Computed values

## tetragonal Ca₄AgAu₃Pb₈ [I4̄2m, tetragonal]
LDA results
remark: doubtful: it includes the strain energy of another functional's geometry
ΔHf: -0.43 eV atom⁻¹

## monoclinic ordered Ru₂Si₀.₇₅Ge₀.₂₅ [Pm, monoclinic]
PBEsol results
ΔHf: -0.35 eV atom⁻¹

## monoclinic Fe₂Co₅Ni₅ [C2/m, monoclinic]
r2SCAN results
remark: doubtful: it includes the strain energy of another functional's geometry
ΔHf: -0.04 eV atom⁻¹

## tetragonal HfPdCu [P4/mmm, tetragonal]
PBEsol results
ΔHf: -0.53 eV atom⁻¹

## Ga3N2P [Imm2]
HSE06 results
ΔHf: -0.36 eV atom⁻¹

## cubic IrNiSi [F4̄3m, cubic]
PET-OMat-S (machine-learned potential) results
ΔHf: -0.54 eV atom⁻¹

## NiAs-type AlP
r2SCAN results
ΔHf: -0.44 eV atom⁻¹
lab value: AlP (F-43m): formation enthalpy = -164.5 kJ/mol (298 K, relative to white phosphorus)

## orthorhombic As₂Se₃ [Pnma, orthorhombic]
LDA results
remark: doubtful: it includes the strain energy of another functional's geometry
ΔHf: -0.05 eV atom⁻¹
lab value: As2Se3 (phase not stated): formation enthalpy = -103 kJ/mol (single crystal, 298.15 K, uncertainty 21 kJ/mol, direct synthesis calorimetry)

## monoclinic AlGa₃Se₄TeS [Pm, monoclinic]
PBEsol results
ΔHf: -0.58 eV atom⁻¹

## Hf3MoRu2 [P4/mmm]
r2SCAN results
ΔHf: -0.56 eV atom⁻¹

## monoclinic HgZn₂SeTe₂ [Pm, monoclinic]
HSE06 results
ΔHf: -0.53 eV atom⁻¹

## monoclinic Zn₂In₄SeS₇ [Pm, monoclinic]
rev-vdW-DF2 results
ΔHf: -0.65 eV atom⁻¹

## hexagonal Sc₃ZnAl₃Si₂ [P6̄2m, hexagonal]
HSE06 results
remark: doubtful: it includes the strain energy of another functional's geometry
ΔHf: -0.60 eV atom⁻¹

## Zr4AuGaN2 [P-6m2]
OFR2 results
remark: doubtful: it includes the strain energy of another functional's geometry
ΔHf: -1.26 eV atom⁻¹

## tetragonal antiperovskite Li₂HOCl
LDA results
ΔHf: -1.89 eV atom⁻¹

## cubic YbPd₂ [Fd3̄m, cubic]
PBEsol results
remark: doubtful: two programs disagree under PBEsol
ΔHf: -0.71 eV atom⁻¹

## orthorhombic ordered PbS₀.₈Te₀.₂ [Immm, orthorhombic]
PBEsol results
ΔHf: -0.49 eV atom⁻¹

## tetragonal W₃Cr₂ [P4/mmm, tetragonal]
PET-OMat-S (machine-learned potential) results
ΔHf: 0.05 eV atom⁻¹

## cubic NbRuNiAl [F4̄3m, cubic]
HSE06 results
remark: doubtful: it includes the strain energy of another functional's geometry
ΔHf: -0.53 eV atom⁻¹

## tetragonal Au₂CuIn [I4/mmm, tetragonal]
LDA results
remark: doubtful: it includes the strain energy of another functional's geometry
ΔHf: -0.08 eV atom⁻¹

## trigonal Hf₂ZrTaFe₈ [P3m1, trigonal]
rVV10 results
remark: doubtful: it includes the strain energy of another functional's geometry
ΔHf: -0.27 eV atom⁻¹

## orthorhombic ordered LaAl₀.₅Ga₀.₅ [Cmcm, orthorhombic]
HSE06 results
ΔHf: -0.60 eV atom⁻¹

## Hg3STe2 [C2]
SCAN results
remark: doubtful: it includes the strain energy of another functional's geometry
ΔHf: -0.15 eV atom⁻¹

## hexagonal VMo₂CrN₄ [P6̄m2, hexagonal]
r2SCAN+rVV10 results
ΔHf: -0.77 eV atom⁻¹